DFT results

With r²SCAN, we obtain for FeGeOSe (Pca21) a conduction-band density-of-states effective mass of 3.1 m_0, a N_c at 300 K of 1.4e+20 cm^-3, a separation between the lowest conduction band and the next one of the same spin of 0.05 eV, an effective mass of holes of 7.1 m_0, a hole DOS effective mass of 8.2 m_0 and an effective DOS N_v (T = 300 K) of 5.9e+20 cm^-3.

Calculations on Sr₃BiSe₄ (I4/mmm, tetragonal) with r2SCAN+rVV10 yield an absorption cross section per unit volume of a small sphere in water from 400 to 700 nm of 8.4 μm²/μm³ and an absorption cross section per unit volume of a small sphere in water from 700 to 1350 nm of 30 μm²/μm³.

Calculations on ZnB2S4O16 (P21/c) with r²SCAN yield a B quadrupolar coupling constant C_Q (absolute value) of 0.470 MHz and a position of the highest-frequency peak in the boron NQR spectrum of 0.248 MHz.

Calculations on Sr₃Mg₂P₄ (C2/m, monoclinic) with r²SCAN yield an energy above the hull (EAH) of 47 meV per atom, a cohesion energy of 3.63 eV atom⁻¹ and a mass per unit volume of 3.27 g/cm^3.